According to HSE06, B_Ga in rhombohedral indium gallium zinc oxide (ZnInGaO₄) [R3m] (ordered supercell, defect charge +2, B displaced from the lattice site after relaxation) has a boron–oxygen separation for the 5th closest O in the combined coordination environment of B and its unrelaxed site of 2.35 angstrom and a longitudinal spring constant between boron and its 5th nearest oxygen atom among the neighbors of its relaxed and initial positions of 1.9 eV/Å².

At the r2SCAN level, B on Mg's site in MgO [Fm-3m] (neutral, 1 unpaired electron, B relaxed off the site) shows an interatomic distance from B to each of its 3 nearest O among the neighbours of B and of its original site of 1.55 angstrom, a longitudinal force constant between B and each of the 3 nearest O atoms neighboring it or its starting site of 6.2 eV/Å², a d(B–O) for the 4th–6th nearest O atoms among those neighbouring B or its original site of 2.73 angstrom and a B–O bond-stretching force constant (4th to 6th closest O atoms among the neighbours of B and of its original site) of 0.1 eV/Å².

According to HSE06, B_Ga in alpha-gallium oxide (neutral, B relaxed off-center) has an interatomic distance from B to each of its 3 nearest O among the neighbours of B and of its original site of 1.41 angstrom, a longitudinal force constant between B and each of the 3 nearest O atoms neighboring it or its starting site of 17.9 eV/Å², a d(B–O) for the 4th–6th nearest O atoms among those neighbouring B or its original site of 2.87 angstrom and a B–O bond-stretching force constant (4th to 6th closest O atoms among the neighbours of B and of its original site) of -1.0 eV/Å².